Compound & Space group & System & Functional & Remark & Calculated band gap [eV] \\
\hline
tetragonal Ba2MnO4 & No. 139 & (100) facet, 9.8 Å thin film & r2SCAN & not the ground state & 0.00 \\